Relaxed structures from a DFT study of Mn on Ge's site at the 90° Shockley partial in Ge (Fd-3m)

They can include metastable forms and reference structures, such as a clean host or a free molecule. Learned potentials proposed many of the starting structures, and made any amorphous part.

The defect in the dipole's cell (Ge575Mn, charge -2, net moment 3 μB), relaxed in r2SCAN:
576
Lattice="19.6666 -19.7399 -0.006 21.9507 19.7399 -0.0039 0 0 16.0607" pbc="T T T"
Ge 17.184 -13.559 0.047
Ge 24.103 -13.564 0.038
Ge 19.495 -12.737 0.036
Ge 26.372 -12.697 0.031
Ge 12.456 -10.279 0.033
Ge 19.461 -10.275 -0.003
Ge 14.795 -9.446 0.001
Ge 7.8 -6.941 0.048
Ge 10.132 -6.035 0.045
Ge 32.077 6.05 0.043
Ge 34.408 6.957 0.048
Ge 29.753 10.294 0.027
Ge 15.824 12.706 0.031
Ge 22.707 12.749 0.033
Ge 18.094 13.571 0.04
Ge 25.02 13.571 0.041
Ge 21.933 -16.857 0.092
Ge 17.287 -16.02 0.087
Ge 10.123 -3.513 0.059
Ge 33.169 -3.025 0.126
Ge 5.276 -2.866 0.098
Ge 36.931 2.878 0.103
Ge 9.036 3.019 0.107
Ge 32.087 3.528 0.064
Ge 4.537 3.725 0.093
Ge 17.996 16.024 0.093
Ge 24.92 16.032 0.082
Ge 20.267 16.866 0.095
Ge 4.93 -0.406 0.234
Ge 39.621 -0.412 0.183
Ge 2.576 0.421 0.178
Ge 37.269 0.418 0.253
Ge 32.717 -0.643 0.528
Ge 9.496 0.638 0.502
Ge 30.342 -0.659 1.48
Ge 11.852 0.654 1.533
Ge 25.769 0.411 1.742
Ge 16.459 -0.409 1.788
Ge 23.411 -0.414 1.827
Ge 18.82 0.414 1.839
Ge 29.775 -10.241 1.95
Ge 32.069 -7.077 1.925
Ge 25.23 -6.989 1.943
Ge 20.664 -6.163 1.948
Ge 27.535 -6.192 1.933
Ge 20.788 -3.702 1.902
Ge 27.597 -3.75 1.935
Ge 13.734 -3.626 1.906
Ge 29.911 -3.044 1.873
Ge 16.139 -2.859 1.898
Ge 23.128 -2.869 1.875
Ge 19.104 2.868 1.896
Ge 26.08 2.866 1.886
Ge 12.307 3.038 1.871
Ge 28.477 3.646 1.897
Ge 21.437 3.708 1.9
Ge 14.618 3.755 1.887
Ge 14.677 6.195 1.925
Ge 21.544 6.171 1.943
Ge 16.977 7.001 1.945
Ge 23.874 6.999 1.947
Ge 10.124 7.087 1.948
Ge 12.425 10.244 1.945
Ge 20.663 -13.562 2.049
Ge 15.995 -12.744 2.05
Ge 22.956 -12.732 2.04
Ge 15.97 -10.271 2.013
Ge 22.918 -10.277 1.996
Ge 18.299 -9.453 1.999
Ge 11.288 -9.418 2.041
Ge 25.209 -9.434 1.985
Ge 18.334 -6.987 1.959
Ge 11.304 -6.907 2.042
Ge 34.348 -6.247 2.043
Ge 13.665 -6.111 1.965
Ge 28.543 6.129 1.957
Ge 7.851 6.247 2.048
Ge 30.904 6.924 2.038
Ge 16.994 9.447 1.985
Ge 30.92 9.434 2.036
Ge 23.905 9.465 1.992
Ge 19.286 10.288 1.995
Ge 26.235 10.284 2.004
Ge 19.246 12.744 2.041
Ge 26.21 12.757 2.042
Ge 21.54 13.574 2.047
Ge 18.479 -16.848 2.102
Ge 20.769 -16.019 2.092
Ge 13.669 -13.585 2.065
Ge 6.585 -6.141 2.061
Ge 34.308 -3.816 2.113
Ge 6.509 -3.667 2.093
Ge 36.526 -2.884 2.112
Ge 8.827 -2.763 2.102
Ge 33.382 2.777 2.109
Ge 5.685 2.893 2.11
Ge 35.699 3.679 2.097
Ge 7.91 3.818 2.105
Ge 21.435 16.031 2.094
Ge 23.727 16.859 2.098
Ge 1.465 -0.417 2.182
Ge 40.735 0.428 2.181
Ge 36.155 -0.432 2.284
Ge 6.042 0.441 2.261
Ge 8.421 -0.32 2.446
Ge 33.773 0.332 2.466
Ge 12.939 -0.304 3.609
Ge 29.282 0.321 3.567
Ge 26.881 -0.412 3.736
Ge 15.336 0.426 3.775
Ge 22.29 0.424 3.841
Ge 28.629 -7.034 3.943
Ge 30.942 -6.321 3.935
Ge 24.118 -6.148 3.946
Ge 30.959 -3.918 3.904
Ge 17.286 -3.695 3.912
Ge 24.224 -3.688 3.899
Ge 19.648 -2.872 3.904
Ge 26.54 -2.857 3.901
Ge 12.565 -2.756 3.906
Ge 19.937 -0.417 3.852
Ge 29.648 2.772 3.893
Ge 15.672 2.874 3.887
Ge 22.57 2.881 3.903
Ge 17.99 3.7 3.907
Ge 24.929 3.71 3.898
Ge 11.259 3.919 3.907
Ge 18.091 6.159 3.948
Ge 11.264 6.32 3.944
Ge 13.575 7.038 3.938
Ge 26.374 -12.692 4.044
Ge 12.455 -10.279 4.048
Ge 19.464 -10.273 4.011
Ge 26.339 -10.259 3.997
Ge 28.631 -9.451 3.957
Ge 14.794 -9.446 4.016
Ge 21.775 -9.445 3.999
Ge 14.825 -6.962 3.977
Ge 21.807 -6.984 3.96
Ge 17.178 -6.162 3.961
Ge 25.029 6.177 3.95
Ge 20.401 6.998 3.955
Ge 27.382 6.98 3.967
Ge 13.573 9.458 3.955
Ge 20.43 9.459 3.998
Ge 27.412 9.463 4.008
Ge 15.865 10.266 4.001
Ge 22.741 10.289 4.004
Ge 29.752 10.296 4.042
Ge 22.706 12.75 4.048
Ge 21.936 -16.855 4.107
Ge 17.288 -16.019 4.102
Ge 17.185 -13.558 4.062
Ge 24.106 -13.56 4.052
Ge 19.497 -12.735 4.051
Ge 7.799 -6.94 4.064
Ge 10.132 -6.034 4.06
Ge 10.122 -3.512 4.073
Ge 33.178 -3.019 4.13
Ge 5.276 -2.867 4.114
Ge 36.933 2.879 4.118
Ge 9.036 3.017 4.124
Ge 32.088 3.528 4.078
Ge 4.539 3.728 4.107
Ge 32.077 6.051 4.058
Ge 34.408 6.956 4.063
Ge 15.829 12.699 4.05
Ge 18.096 13.57 4.057
Ge 25.019 13.571 4.056
Ge 18.005 16.024 4.115
Ge 24.92 16.031 4.097
Ge 20.274 16.867 4.114
Ge 4.932 -0.406 4.249
Ge 39.621 -0.411 4.196
Ge 2.581 0.423 4.191
Ge 37.266 0.418 4.266
Ge 9.495 0.636 4.519
Ge 32.722 -0.64 4.551
Ge 30.346 -0.655 5.503
Ge 11.852 0.65 5.551
Ge 16.457 -0.409 5.803
Ge 23.407 -0.403 5.844
Ge 25.767 0.432 5.769
Ge 27.531 -6.186 5.944
Ge 20.775 -3.698 5.917
Ge 27.594 -3.746 5.887
Ge 13.731 -3.626 5.921
Ge 29.907 -3.037 5.885
Ge 16.133 -2.858 5.913
Ge 23.106 -2.857 5.901
Ge 18.816 0.415 5.856
Ge 19.102 2.869 5.911
Ge 26.076 2.881 5.9
Ge 12.309 3.034 5.89
Ge 28.48 3.643 5.909
Ge 21.435 3.71 5.916
Ge 14.618 3.756 5.904
Ge 14.677 6.197 5.944
Ge 15.972 -10.27 6.028
Ge 22.919 -10.274 6.011
Ge 29.775 -10.231 5.963
Ge 18.301 -9.451 6.014
Ge 25.21 -9.433 6
Ge 32.081 -7.087 5.956
Ge 18.335 -6.986 5.973
Ge 25.229 -6.987 5.961
Ge 20.665 -6.161 5.963
Ge 13.664 -6.11 5.98
Ge 28.545 6.128 5.969
Ge 21.543 6.173 5.958
Ge 16.978 7 5.964
Ge 23.87 7.006 5.961
Ge 10.123 7.094 5.962
Ge 16.995 9.445 6.005
Ge 23.904 9.47 6.006
Ge 12.429 10.238 5.965
Ge 19.286 10.288 6.013
Ge 26.234 10.287 6.02
Ge 18.481 -16.847 6.117
Ge 20.771 -16.016 6.107
Ge 13.671 -13.584 6.08
Ge 20.664 -13.56 6.064
Ge 15.996 -12.743 6.064
Ge 22.958 -12.73 6.054
Ge 11.288 -9.417 6.056
Ge 11.303 -6.907 6.057
Ge 34.354 -6.245 6.06
Ge 6.585 -6.141 6.077
Ge 34.3 -3.814 6.127
Ge 6.51 -3.667 6.109
Ge 36.521 -2.883 6.126
Ge 8.828 -2.763 6.118
Ge 33.383 2.779 6.124
Ge 5.685 2.895 6.125
Ge 35.701 3.681 6.112
Ge 7.911 3.819 6.12
Ge 7.851 6.25 6.063
Ge 30.904 6.925 6.053
Ge 30.919 9.435 6.051
Ge 19.245 12.744 6.059
Ge 26.21 12.759 6.058
Ge 21.54 13.573 6.065
Ge 21.437 16.03 6.113
Ge 23.729 16.859 6.115
Ge 1.469 -0.416 6.194
Ge 40.742 0.429 6.191
Ge 36.159 -0.43 6.3
Ge 6.041 0.442 6.277
Ge 8.42 -0.32 6.462
Ge 33.778 0.336 6.487
Ge 12.94 -0.305 7.627
Ge 29.287 0.322 7.591
Ge 26.884 -0.408 7.749
Ge 15.337 0.425 7.792
Ge 30.951 -3.913 7.923
Ge 17.281 -3.694 7.926
Ge 24.219 -3.683 7.91
Ge 19.64 -2.871 7.921
Ge 26.535 -2.854 7.852
Ge 12.567 -2.757 7.924
Ge 19.937 -0.416 7.867
Ge 22.29 0.427 7.862
Ge 29.65 2.774 7.907
Ge 15.673 2.873 7.903
Ge 22.569 2.884 7.92
Ge 17.991 3.698 7.925
Ge 24.924 3.723 7.911
Ge 11.258 3.923 7.921
Ge 19.464 -10.272 8.026
Ge 26.338 -10.256 8.013
Ge 14.794 -9.445 8.031
Ge 21.776 -9.443 8.014
Ge 28.628 -9.443 7.971
Ge 14.825 -6.961 7.991
Ge 21.807 -6.982 7.974
Ge 28.625 -7.023 7.963
Ge 30.939 -6.316 7.953
Ge 17.179 -6.161 7.976
Ge 24.118 -6.144 7.964
Ge 18.092 6.157 7.965
Ge 25.027 6.186 7.962
Ge 11.262 6.326 7.958
Ge 13.573 7.041 7.958
Ge 20.403 6.996 7.973
Ge 27.383 6.98 7.981
Ge 13.57 9.463 7.981
Ge 20.431 9.457 8.014
Ge 27.413 9.463 8.023
Ge 15.862 10.27 8.019
Ge 22.743 10.286 8.023
Ge 21.935 -16.854 8.122
Ge 17.29 -16.017 8.117
Ge 17.187 -13.556 8.077
Ge 24.106 -13.558 8.068
Ge 19.498 -12.733 8.066
Ge 26.374 -12.69 8.058
Ge 12.455 -10.278 8.062
Ge 7.8 -6.94 8.079
Ge 10.132 -6.033 8.076
Ge 10.124 -3.512 8.09
Ge 33.171 -3.013 8.144
Ge 5.277 -2.866 8.13
Ge 36.935 2.881 8.132
Ge 9.036 3.018 8.138
Ge 32.089 3.532 8.091
Ge 4.539 3.729 8.122
Ge 32.077 6.053 8.072
Ge 34.409 6.958 8.078
Ge 29.753 10.296 8.058
Ge 15.824 12.704 8.074
Ge 22.707 12.748 8.066
Ge 18.094 13.571 8.075
Ge 25.02 13.571 8.072
Ge 17.997 16.024 8.132
Ge 24.921 16.032 8.114
Ge 20.268 16.867 8.129
Ge 39.631 -0.41 8.205
Ge 2.577 0.423 8.208
Ge 4.93 -0.406 8.265
Ge 37.284 0.422 8.273
Ge 9.496 0.636 8.533
Ge 32.725 -0.633 8.569
Ge 30.353 -0.651 9.529
Ge 11.852 0.652 9.566
Ge 16.46 -0.41 9.82
Ge 25.769 0.447 9.778
Ge 20.778 -3.697 9.928
Ge 27.565 -3.723 9.851
Ge 13.735 -3.626 9.94
Ge 29.886 -3.031 9.898
Ge 16.139 -2.86 9.933
Ge 23.112 -2.862 9.921
Ge 23.415 -0.407 9.858
Ge 18.821 0.413 9.875
Ge 19.105 2.867 9.928
Ge 26.076 2.89 9.906
Ge 12.308 3.036 9.904
Ge 28.48 3.646 9.922
Ge 21.438 3.708 9.936
Ge 14.619 3.754 9.919
Ge 15.972 -10.268 10.042
Ge 22.918 -10.275 10.027
Ge 29.767 -10.224 9.98
Ge 18.301 -9.451 10.028
Ge 25.208 -9.43 10.015
Ge 32.059 -7.066 9.99
Ge 18.337 -6.985 9.988
Ge 25.23 -6.984 9.978
Ge 20.667 -6.16 9.978
Ge 27.527 -6.167 9.962
Ge 13.665 -6.111 9.996
Ge 28.546 6.129 9.983
Ge 14.677 6.195 9.958
Ge 21.545 6.171 9.975
Ge 16.978 7 9.978
Ge 23.875 6.998 9.983
Ge 10.12 7.099 9.976
Ge 16.995 9.446 10.02
Ge 23.906 9.464 10.025
Ge 12.419 10.254 9.986
Ge 19.287 10.288 10.028
Ge 26.236 10.284 10.036
Ge 18.478 -16.847 10.133
Ge 20.769 -16.017 10.122
Ge 13.673 -13.58 10.094
Ge 20.663 -13.561 10.079
Ge 15.997 -12.741 10.079
Ge 22.956 -12.73 10.069
Ge 11.289 -9.417 10.071
Ge 11.305 -6.907 10.073
Ge 34.34 -6.237 10.081
Ge 6.586 -6.141 10.092
Ge 6.511 -3.667 10.125
Ge 36.509 -2.884 10.143
Ge 8.829 -2.763 10.133
Ge 33.388 2.785 10.134
Ge 5.685 2.894 10.139
Ge 35.703 3.686 10.125
Ge 7.91 3.819 10.134
Ge 7.85 6.25 10.077
Ge 30.905 6.925 10.069
Ge 30.92 9.434 10.067
Ge 19.246 12.744 10.074
Ge 26.211 12.757 10.074
Ge 21.54 13.574 10.08
Ge 21.436 16.03 10.127
Ge 23.727 16.86 10.129
Ge 34.278 -3.805 10.152
Ge 1.464 -0.416 10.212
Ge 40.735 0.429 10.211
Ge 36.179 -0.428 10.299
Ge 6.041 0.442 10.291
Ge 8.42 -0.319 10.476
Ge 33.816 0.349 10.481
Ge 12.94 -0.305 11.641
Ge 29.278 0.32 11.611
Ge 26.881 -0.432 11.735
Ge 15.338 0.424 11.807
Ge 17.294 -3.695 11.946
Ge 24.271 -3.677 11.91
Ge 19.659 -2.875 11.943
Ge 26.602 -2.873 11.868
Ge 12.567 -2.757 11.939
Ge 19.945 -0.419 11.884
Ge 22.299 0.421 11.879
Ge 29.648 2.77 11.918
Ge 15.674 2.872 11.918
Ge 22.574 2.878 11.937
Ge 17.991 3.698 11.94
Ge 24.935 3.701 11.936
Ge 11.257 3.925 11.935
Ge 19.463 -10.273 12.04
Ge 26.335 -10.26 12.028
Ge 14.796 -9.446 12.046
Ge 21.773 -9.445 12.029
Ge 28.618 -9.427 11.984
Ge 14.828 -6.961 12.007
Ge 21.814 -6.982 11.989
Ge 28.585 -7.001 12.008
Ge 30.901 -6.285 11.984
Ge 17.182 -6.161 11.992
Ge 24.124 -6.141 11.985
Ge 30.884 -3.874 11.978
Ge 18.093 6.157 11.98
Ge 25.032 6.17 11.985
Ge 11.26 6.327 11.972
Ge 13.573 7.039 11.969
Ge 20.403 6.996 11.988
Ge 27.384 6.975 11.997
Ge 13.569 9.46 11.99
Ge 20.432 9.457 12.029
Ge 27.414 9.46 12.038
Ge 15.861 10.27 12.032
Ge 22.743 10.286 12.037
Ge 21.934 -16.856 12.137
Ge 17.286 -16.019 12.132
Ge 17.185 -13.557 12.092
Ge 24.104 -13.561 12.082
Ge 19.496 -12.735 12.081
Ge 26.372 -12.693 12.072
Ge 12.456 -10.279 12.078
Ge 7.8 -6.941 12.094
Ge 10.132 -6.034 12.091
Ge 10.123 -3.513 12.105
Ge 5.277 -2.866 12.145
Ge 36.931 2.88 12.148
Ge 32.088 3.523 12.106
Ge 4.538 3.727 12.137
Ge 32.079 6.047 12.087
Ge 34.409 6.956 12.093
Ge 29.753 10.294 12.073
Ge 15.824 12.705 12.084
Ge 22.708 12.749 12.08
Ge 18.093 13.571 12.088
Ge 25.02 13.571 12.087
Ge 17.996 16.024 12.143
Ge 24.92 16.032 12.128
Ge 20.266 16.866 12.142
Ge 33.13 -2.993 12.162
Ge 39.62 -0.411 12.226
Ge 2.577 0.422 12.223
Ge 9.036 3.019 12.153
Ge 4.93 -0.406 12.28
Ge 37.267 0.42 12.296
Ge 32.748 -0.592 12.544
Ge 9.495 0.637 12.548
Ge 30.409 -0.599 13.538
Ge 11.852 0.653 13.58
Ge 16.461 -0.41 13.834
Ge 25.789 0.391 13.795
Mn 27.586 -3.749 13.889
Ge 16.14 -2.86 13.946
Ge 23.155 -2.873 13.928
Ge 23.424 -0.417 13.875
Ge 18.822 0.413 13.887
Ge 26.085 2.849 13.934
Ge 19.106 2.866 13.942
Ge 12.307 3.037 13.918
Ge 28.481 3.637 13.938
Ge 21.439 3.707 13.948
Ge 14.618 3.754 13.933
Ge 22.897 -10.3 14.042
Ge 29.765 -10.221 13.988
Ge 18.302 -9.451 14.044
Ge 25.182 -9.472 14.031
Ge 32.065 -7.075 13.983
Ge 18.34 -6.985 14.004
Ge 25.21 -7.043 13.992
Ge 20.672 -6.161 13.993
Ge 27.454 -6.169 14.018
Ge 13.665 -6.111 14.011
Ge 20.809 -3.699 13.95
Ge 13.735 -3.626 13.953
Ge 29.848 -2.909 13.963
Ge 28.546 6.122 13.999
Ge 14.677 6.195 13.972
Ge 21.545 6.17 13.989
Ge 16.977 7.001 13.992
Ge 23.875 6.998 13.996
Ge 10.118 7.103 13.988
Ge 16.995 9.446 14.032
Ge 23.906 9.464 14.039
Ge 12.421 10.248 13.993
Ge 19.286 10.288 14.042
Ge 18.474 -16.852 14.148
Ge 20.764 -16.025 14.137
Ge 13.671 -13.583 14.11
Ge 20.654 -13.572 14.095
Ge 15.996 -12.742 14.095
Ge 22.945 -12.749 14.085
Ge 15.973 -10.269 14.058
Ge 11.289 -9.418 14.086
Ge 11.304 -6.908 14.087
Ge 34.339 -6.235 14.087
Ge 6.586 -6.141 14.107
Ge 34.277 -3.801 14.148
Ge 6.51 -3.667 14.139
Ge 8.828 -2.763 14.148
Ge 35.699 3.682 14.143
Ge 7.909 3.821 14.149
Ge 7.849 6.252 14.092
Ge 30.905 6.921 14.083
Ge 30.92 9.431 14.081
Ge 26.236 10.284 14.05
Ge 19.246 12.744 14.087
Ge 26.211 12.757 14.088
Ge 21.54 13.574 14.094
Ge 21.435 16.031 14.14
Ge 23.727 16.859 14.143
Ge 36.507 -2.885 14.153
Ge 1.463 -0.416 14.227
Ge 40.733 0.425 14.226
Ge 33.383 2.777 14.156
Ge 5.684 2.895 14.155
Ge 36.16 -0.431 14.331
Ge 6.041 0.442 14.307
Ge 8.42 -0.319 14.492
Ge 33.786 0.336 14.513
Ge 29.276 0.335 15.613
Ge 12.94 -0.304 15.655
Ge 26.899 -0.466 15.781
Ge 15.338 0.425 15.82
Ge 30.942 -3.897 15.926
Ge 24.281 -3.697 15.941
Ge 19.658 -2.875 15.949
Ge 19.943 -0.419 15.898
Ge 22.296 0.42 15.886
Ge 29.645 2.778 15.946
Ge 15.673 2.872 15.932
Ge 24.934 3.701 15.944
Ge 11.257 3.925 15.948
Ge 26.335 -10.265 16.043
Ge 28.628 -9.458 16.011
Ge 21.771 -9.449 16.045
Ge 14.827 -6.962 16.022
Ge 21.806 -6.988 16.008
Ge 28.603 -7.044 15.975
Ge 30.911 -6.304 15.972
Ge 17.181 -6.162 16.006
Ge 24.115 -6.156 15.987
Ge 17.293 -3.695 15.957
Ge 26.633 -2.939 15.955
Ge 12.566 -2.757 15.953
Ge 22.573 2.877 15.95
Ge 17.991 3.698 15.953
Ge 18.092 6.158 15.993
Ge 25.032 6.17 15.996
Ge 11.26 6.328 15.983
Ge 13.573 7.039 15.983
Ge 20.402 6.997 16.001
Ge 27.384 6.975 16.011
Ge 13.57 9.459 15.999
Ge 20.431 9.458 16.043
Ge 15.861 10.271 16.044
Ge 27.413 9.459 16.053
Ge 22.742 10.287 16.051
